When LiMnSb (P4/nmm) is calculated with GGA-PBEsol (remark: not the ground state), the unit-cell edge length a is 4.371 angstrom, the c is 6.536 angstrom, the volumetric mass density is 4.884 g/cm^3 and the avg. NN distance rNN is 2.709 angstrom.

We ran r²SCAN+D3(BJ) on C20H12N4NiS8 (P-1) (under 4 GPa) and found that its average DOS within approximately ±0.4 eV of the Fermi level is 0.090 states/eV per atom, its spin polarization P close to the Fermi level is -11.93 % and its maximum local spin moment is 0.234 μB.

When NaAg3HfTe4 (P-43m) is calculated with GGA-PBEsol, the mean atomic volume is 31.1 Å^3/atom.

When TiRh3 (Pm-3m) (+3.6% shear strain between [110] and [001]) is calculated with PET-MAD-S 1.6 (machine-learned potential), the elastic strain energy is 9.383 meV atom⁻¹ and the shear stress τ is 5.856 GPa.

We ran rVV10 on Sn2H2Cl4 (P2_1/c) (under 1 GPa) and found that its calculated band-gap energy is 2.71 eV.

When CsCdSb (P6_3mc) is calculated with GGA-PBEsol, the mean atomic volume is 43.5 Å^3/atom.

We ran HSE06+BSE on B2Br3I3 (Pm) and found that its ground-state direct-exciton binding energy is 2.431 eV and its optical gap (lowest bright exciton) is 2.792 eV.

When C24H12B2N4S4 (P-1) (under 1.5 GPa) is calculated with HSE06+D3(BJ), the calculated band-gap energy is 1.22 eV.

We ran MACE-MPA-0 (machine-learned potential) on NaAgGa2Te4 (I-42m) and found that its ΔHf is -0.42 eV per atom.

When KAlTe2 (Immm) is calculated with AM05, the hole eff. mass (directional harmonic avg.) is 0.777 m0.

We ran HSE06 hybrid DFT on Ag2GeSTe2 (Cmc21) (+0.8% uniaxial strain along [100]) and found that its calculated band-gap energy is 0.69 eV.

We ran r2SCAN meta-GGA on Na5HF4 (C2/m) (under biaxial strain of +0.5% in the (010) plane) and found that its calculated minimum vertical band gap is 6.055 eV.

We ran HSE06 hybrid DFT on Mn2IrCo2PtAl2 (P-4m2) and found that its mean atomic volume is 13.5 Å^3/atom.

We ran r2SCAN meta-GGA on AgAuBi8 (C222) (on the lattice of AgAuSn8) and found that its reflectivity R(λ = 589 nm) is 67.24 %, its refractive index at 589 nm is 3.122, its 589 nm extinction coefficient is 4.596, its refractive index at 193 nm is 0.808 and its 193 nm extinction coefficient is 2.216.

When TaTi3O8 (R-3) is calculated with MACE-MPA-0 (machine-learned potential), the c44 is 121.8 GPa, the νH is 0.320, the longitudinal sound velocity vl (polycrystalline) is 7.620 km/s, the shear sound speed (polycrystalline) is 3.921 km/s and the Debye temperature (elastic) is 605.5 K.

Measurements on CoPt (P4/mmm) find a formation enthalpy of -26.8 kJ/mol (ordered). We ran r2SCAN meta-GGA on CoPt (Pnma) and found that its ΔHf is -0.12 eV per atom.